Computed values

According to MS2, monoclinic AgAuRb2Se2 [C2/m] (remark: doubtful: it includes the strain energy of another functional's geometry) has an energy of formation of -0.69 eV per atom.

At the DFT (PBEsol) level, monoclinic Br4GeK2 [C2/m] (+1% biaxial strain in the (001) plane, other dimensions held) (remark: without LO-TO splitting) shows a top optical phonon of 151 cm⁻¹.

At the SevenNet-l3i5 (machine-learned potential) level, orthorhombic Al4CdY [Immm] shows an energy of formation of -0.25 eV per atom.

At the r2SCAN meta-GGA level, trigonal Hg2MgS6Zn3 [P3m1] shows an energy of formation of -0.82 eV per atom.